Si3Ge2C3 [Fmm2]
functional: SCAN
mixing energy relative to Si3Ge and GeC3 in the P-4m2 structure: -163.0 meV per atom